1. a-InGaZnO4 obtained at a quenching rate of 270 K ps⁻¹, O atom (bonded to 3 In; 3.17 Å from the defect) at an O vacancy holding two H (charge 0; as two H on metals; the missing O was bonded to 2 In, 1 Ga and 1 Zn; nearest metals Ga at 1.8 Å, In at 2.2 Å, In at 2.3 Å, Zn at 2.3 Å and In at 3.6 Å): LAK on r2SCAN geometries (remark: such values missed their lab check; a learned potential made the glass) ¹⁷O NMR quadrupolar coupling parameter C_Q 4.24 MHz
2. amorphous InGaZnO_x (In/Ga/Zn molar ratio 3/1/2), O atom (bonded to 3 In and 1 Zn; 3.05 Å from the defect) at an O vacancy (charge 0; the missing O was bonded to 2 In and 1 Ga; nearest metals In at 1.7 Å, In at 2.3 Å, Ga at 2.4 Å, Ga at 3.1 Å and Zn at 3.5 Å): HSE06 on r2SCAN geometries (remark: such values missed their lab check; a learned potential made the glass; it may ionize in a larger cell) ¹⁷O NMR quadrupolar coupling parameter C_Q -2.78 MHz
3. amorphous InGaZnO_x (In/Ga/Zn molar ratio 2/1/1), O atom (bonded to 2 In, 1 Ga and 1 Zn; 3.67 Å from the defect) at interstitial H (charge +1; as a hydroxyl; nearest metals In at 2.4 Å, In at 2.5 Å, Ga at 2.6 Å, In at 2.8 Å and In at 3.0 Å): LAK on r2SCAN geometries (remark: such values missed their lab check; a learned potential made the glass) ¹⁷O NMR quadrupolar coupling parameter C_Q -2.14 MHz
4. a-In-Zn-O (cation ratio In:Zn = 1:3), O atom (bonded to 1 In and 3 Zn; 3.27 Å from the defect) at interstitial H (charge +1; as a hydroxyl; nearest metals Zn at 2.5 Å, Zn at 2.5 Å, Zn at 2.5 Å, Zn at 2.6 Å and Zn at 2.7 Å): LAK on r2SCAN geometries (remark: such values missed their lab check; a learned potential made the glass) ¹⁷O NMR quadrupolar coupling parameter C_Q -2.12 MHz
5. a-In-Zn-O (cation ratio In:Zn = 2:1), O atom (bonded to 2 In and 1 Zn at 1.99 to 2.05 Å), quenched structure 1, no defects: r2SCAN meta-GGA (remark: such values missed their lab check; a learned potential made the glass) ¹⁷O NMR quadrupolar coupling parameter C_Q 4.65 MHz, EFG asymmetry parameter η 0.27
6. amorphous In2O3 (a-In2O3), O atom (bonded to 3 In; 3.98 Å from the defect) at interstitial H (charge -1; as a hydroxyl; nearest metals In at 2.7 Å, In at 2.8 Å, In at 2.9 Å, In at 3.0 Å and In at 3.1 Å): r2SCAN meta-GGA (remark: such values missed their lab check; a learned potential made the glass; it may ionize in a larger cell; metals trap two of the electrons, and in HSE06 such forms are almost never as stable as charge +1) ¹⁷O NMR quadrupolar coupling parameter C_Q 5.45 MHz, EFG asymmetry parameter η 0.29
7. a-In-Zn-O (cation ratio In:Zn = 1:2), O atom (bonded to 2 In and 1 Zn; 2.93 Å from the defect) at an O vacancy (charge +2; the missing O was bonded to 3 In and 1 Zn; nearest metals In at 2.3 Å, Zn at 2.5 Å, In at 2.7 Å, In at 3.2 Å and In at 3.3 Å): r2SCAN meta-GGA (remark: such values missed their lab check; a learned potential made the glass) ¹⁷O NMR quadrupolar coupling parameter C_Q -3.38 MHz, EFG asymmetry parameter η 0.60
8. amorphous InGaZnO_x (In/Ga/Zn molar ratio 4/2/3), O atom (bonded to 1 In, 1 Ga and 1 Zn; to 2 In and 1 Ga without the defect; 2.48 Å from the defect) at interstitial H (charge -1; as H on metal; nearest metals In at 1.8 Å, In at 2.0 Å, Ga at 2.8 Å, Zn at 3.3 Å and Zn at 3.4 Å): r2SCAN meta-GGA (remark: such values missed their lab check; a learned potential made the glass; usually not the lowest form at this charge; includes a lasting rearrangement of the glass) ¹⁷O NMR quadrupolar coupling parameter C_Q 4.57 MHz, EFG asymmetry parameter η 0.80
9. amorphous InGaZnO_x (In/Ga/Zn molar ratio 10/1/1), O atom (bonded to 3 In; 2.63 Å from the defect) at an O vacancy holding one H (charge +1; as H on metal; the missing O was bonded to 4 In; nearest metals In at 2.2 Å, In at 2.2 Å, In at 2.5 Å, In at 3.1 Å and Zn at 3.4 Å): HSE06 on r2SCAN geometries (remark: such values missed their lab check; a learned potential made the glass) ¹⁷O NMR quadrupolar coupling parameter C_Q 4.68 MHz
10. amorphous InGaZnO_x (In/Ga/Zn molar ratio 3/1/1), O atom (bonded to 3 In and 1 Ga; to 4 In without the defect; 3.76 Å from the defect) at interstitial H (charge -1; as a hydroxyl; nearest metals In at 2.7 Å, In at 2.8 Å, In at 2.9 Å, In at 3.0 Å and Zn at 3.1 Å): LAK on r2SCAN geometries (remark: such values missed their lab check; a learned potential made the glass; metals trap two of the electrons, and in HSE06 such forms are almost never as stable as charge +1; includes a lasting rearrangement of the glass) ¹⁷O NMR quadrupolar coupling parameter C_Q 4.59 MHz
11. a-In-Zn-O (cation ratio In:Zn = 1:1), O atom (bonded to 3 In; to 4 In without the defect; 1.87 Å from the defect) at an O vacancy (charge +2; the missing O was bonded to 4 In; nearest metals In at 1.8 Å, In at 2.3 Å, In at 2.7 Å, In at 2.7 Å and In at 3.4 Å): LAK on r2SCAN geometries (remark: such values missed their lab check; a learned potential made the glass; the structure isn't a minimum in HSE06; includes a lasting rearrangement of the glass) ¹⁷O NMR quadrupolar coupling parameter C_Q 3.39 MHz
12. a-In-Zn-O (cation ratio In:Zn = 1:5), O atom (bonded to 2 In and 2 Zn at 2.08 to 2.21 Å), quenched structure 1, no defects: r2SCAN with semicore states (remark: such values missed their lab check; a learned potential made the glass) ¹⁷O NMR quadrupolar coupling parameter C_Q 3.39 MHz
13. amorphous In-Ga-Zn oxide (In:Ga:Zn = 2:3:1), O atom (bonded to 1 In and 2 Ga at 1.82 to 2.18 Å), defect-free, quenched sample 2: r2SCAN with semicore states (remark: such values missed their lab check; a learned potential made the glass) ¹⁷O NMR quadrupolar coupling parameter C_Q 5.11 MHz
14. amorphous InGaZnO_x (In/Ga/Zn molar ratio 1/4/1), O atom (bonded to 3 Ga; 2.33 Å from the defect) at interstitial H (charge +1; as a hydroxyl; nearest metals Ga at 2.5 Å, In at 2.7 Å, Ga at 2.8 Å, In at 3.1 Å and Ga at 3.2 Å): r2SCAN meta-GGA (remark: such values missed their lab check; a learned potential made the glass) ¹⁷O NMR quadrupolar coupling parameter C_Q 4.83 MHz, EFG asymmetry parameter η 0.65
15. amorphous Ga2O3 (a-Ga2O3), O atom (bonded to 2 Ga at 1.80 to 1.81 Å), quenched structure 2, no defects: LAK on r2SCAN geometries (remark: such values missed their lab check; a learned potential made the glass) ¹⁷O NMR quadrupolar coupling parameter C_Q -6.35 MHz
16. a-In-Ga-O (cation ratio In:Ga = 1:5), O atom (bonded to 3 Ga; 1.78 Å from the defect) at interstitial H (charge +1; as a hydroxyl; nearest metals Ga at 2.3 Å, Ga at 2.4 Å, Ga at 2.5 Å, Ga at 2.8 Å and Ga at 3.4 Å): LAK on r2SCAN geometries (remark: such values missed their lab check; a learned potential made the glass; includes a lasting rearrangement of the glass) ¹⁷O NMR quadrupolar coupling parameter C_Q 4.03 MHz
17. amorphous InGaZnO_x (In/Ga/Zn molar ratio 1/3/2), O atom (bonded to 2 Ga and 1 Zn; 3.81 Å from the defect) (the lower in coupling of 2 such) at an O vacancy holding one H (charge -1; as H on metal; the missing O was bonded to 3 Ga; nearest metals Ga at 1.4 Å, In at 2.1 Å, Zn at 2.4 Å, Ga at 3.3 Å and Ga at 3.4 Å): HSE06 on r2SCAN geometries (remark: such values missed their lab check; a learned potential made the glass; metals trap two of the electrons, and in HSE06 such forms are almost never as stable as charge +1) ¹⁷O NMR quadrupolar coupling parameter C_Q -6.40 MHz
18. amorphous InGaZnO_x (In/Ga/Zn molar ratio 5/1/3), O atom (bonded to 1 Ga and 2 Zn; 3.32 Å from the defect) at interstitial H (charge -1; as a hydroxyl; nearest metals Zn at 2.3 Å, Zn at 2.6 Å, Zn at 2.6 Å, In at 2.7 Å and Ga at 3.0 Å): r2SCAN meta-GGA (remark: such values missed their lab check; a learned potential made the glass; it may ionize in a larger cell; metals trap two of the electrons, and in HSE06 such forms are almost never as stable as charge +1) ¹⁷O NMR quadrupolar coupling parameter C_Q -4.39 MHz, EFG asymmetry parameter η 0.69
19. amorphous InGaZnO_x (In/Ga/Zn molar ratio 1/1/2), O atom (bonded to 2 In and 1 Ga; 2.91 Å from the defect) at an O vacancy (charge +2; the missing O was bonded to 1 In, 1 Ga and 2 Zn; nearest metals Zn at 2.4 Å, In at 2.4 Å, Zn at 2.6 Å, Ga at 2.8 Å and Ga at 3.6 Å): LAK on r2SCAN geometries (remark: such values missed their lab check; a learned potential made the glass; includes a lasting rearrangement of the glass) ¹⁷O NMR quadrupolar coupling parameter C_Q -4.73 MHz
20. amorphous InGaZnO_x (In/Ga/Zn molar ratio 2/2/1), O atom (bonded to 1 In and 2 Ga at 1.83 to 2.17 Å), quenched structure 8, no defects: r2SCAN meta-GGA (remark: such values missed their lab check; a learned potential made the glass) ¹⁷O NMR quadrupolar coupling parameter C_Q 5.27 MHz, EFG asymmetry parameter η 0.25
21. amorphous InGaZnO_x (In/Ga/Zn molar ratio 5/1/6), O atom (neighbours Zn at 1.95 Å (which has 4 O), Zn at 1.98 Å (4 O), Zn at 1.99 Å (3 O), Zn at 2.00 Å (4 O); 2.34 Å from the defect) at an O vacancy (charge 0; the missing O was bonded to 1 In and 3 Zn; nearest metals In at 1.5 Å, Zn at 1.8 Å, Zn at 1.9 Å, Zn at 2.6 Å and Zn at 3.0 Å): HSE06 on r2SCAN geometries (remark: such values missed their lab check; a learned potential made the glass) ¹⁷O NMR quadrupolar coupling parameter C_Q -3.54 MHz, EFG asymmetry parameter η 0.59
22. amorphous InGaZnO_x (In/Ga/Zn molar ratio 1/2/1), O atom (bonded to 2 Ga and 1 Zn; 3.64 Å from the defect) at interstitial H (charge -1; as H on metal; nearest metals Zn at 1.7 Å, Ga at 1.9 Å, Ga at 2.5 Å, Ga at 2.8 Å and Zn at 3.1 Å): HSE06 on r2SCAN geometries (remark: such values missed their lab check; a learned potential made the glass; usually not the lowest form at this charge; includes a lasting rearrangement of the glass) ¹⁷O NMR quadrupolar coupling parameter C_Q 5.64 MHz
23. amorphous InGaZnO_x (In/Ga/Zn molar ratio 2/1/2), O atom (bonded to 2 Ga and 2 Zn at 1.84 to 2.29 Å), quenched structure 4, no defects: r2SCAN with semicore states (remark: such values missed their lab check; a learned potential made the glass) ¹⁷O NMR quadrupolar coupling parameter C_Q 3.10 MHz
24. a-Ga-Zn-O (cation ratio Ga:Zn = 5:1), O atom (of a hydroxyl; neighbours Zn at 1.98 Å (which has 5 O), Ga at 2.11 Å (5 O), Ga at 2.18 Å (5 O); H at 0.969 Å; 0.97 Å from the defect) at interstitial H (charge +1; as a hydroxyl; nearest metals Ga at 2.4 Å, Zn at 2.4 Å, Ga at 2.6 Å, Ga at 3.1 Å and Ga at 3.2 Å): LAK on r2SCAN geometries (remark: such values missed their lab check; a learned potential made the glass) ¹⁷O NMR quadrupolar coupling parameter C_Q -6.43 MHz, EFG asymmetry parameter η 0.41
25. a-In-Ga-O (cation ratio In:Ga = 3:1), O atom (bonded to 3 In and 1 Ga; 3.00 Å from the defect) at an O vacancy holding one H (charge -1; as H on metal; the missing O was bonded to 3 In and 1 Ga; nearest metals Ga at 1.3 Å, In at 1.7 Å, In at 2.6 Å, In at 2.6 Å and In at 3.7 Å): HSE06 on r2SCAN geometries (remark: such values missed their lab check; a learned potential made the glass; metals trap two of the electrons, and in HSE06 such forms are almost never as stable as charge +1) ¹⁷O NMR quadrupolar coupling parameter C_Q 2.99 MHz
26. a-In-Ga-O (cation ratio In:Ga = 2:1), O atom (bonded to 4 In; 2.94 Å from the defect) at an O vacancy holding two H (charge 0; as two H on metals; the missing O was bonded to 4 In; nearest metals In at 2.1 Å, In at 2.2 Å, In at 2.6 Å, In at 2.6 Å and In at 3.5 Å): r2SCAN meta-GGA (remark: such values missed their lab check; a learned potential made the glass) ¹⁷O NMR quadrupolar coupling parameter C_Q -1.55 MHz, EFG asymmetry parameter η 0.38